{"compound": "Ag1 As1 O3", "space_group": "C2/c", "system": "+5.4% shear strain between [100] and [010]", "method": "PBE", "remark": "without LO-TO splitting", "highest-frequency Γ mode without LO–TO splitting [cm-1]": 855}
{"compound": "ordered Mg0.2Zn0.8O", "space_group": "R-3m", "method": "rigid-ion Morse (force field)", "remark": "without LO-TO splitting", "highest-frequency Γ mode without LO–TO splitting [cm-1]": 720}